Simulation summary

formula; space group; method; result
Y₆Rh₂Ga; Immm; r2SCAN; "electrons per atom (filled shells, Ga 4p) 2.6; band centre from the Fermi level (filled shells, Ga 4p) -1.71 eV"
Sm₃CuGeS₇; P6₃; r2SCAN; "electrons per atom (filled shells, Sm 5d) 1.8; electrons per atom (filled shells, Cu 3d) 9.7; band centre from the valence band top (filled shells, Cu 3d) -1.71 eV; electrons per atom (filled shells, Ge 4s) 1.2; band centre from the valence band top (filled shells, Ge 4s) -10.37 eV; electrons per atom (filled shells, Ge 4p) 2.2"
Cu₂InBSe₄; I4̄; r2SCAN; "electrons per atom (filled shells, Cu 3d) 9.8; band centre from the valence band top (filled shells, Cu 3d) -1.80 eV; electrons per atom (filled shells, In 5s) 1.1; band centre from the valence band top (filled shells, In 5s) -6.70 eV; electrons per atom (filled shells, In 5p) 1.6; electrons per atom (filled shells, B 2p) 2.3"
CuAg14Ge; Amm2; r2SCAN; "electrons per atom (filled shells, Cu 3d) 9.8; band centre from the Fermi level (filled shells, Cu 3d) -2.46 eV; electrons per atom (filled shells, Ag 4d) 9.9; band centre from the Fermi level (filled shells, Ag 4d) -4.85 eV; electrons per atom (filled shells, Ge 4s) 1.7; band centre from the Fermi level (filled shells, Ge 4s) -8.34 eV"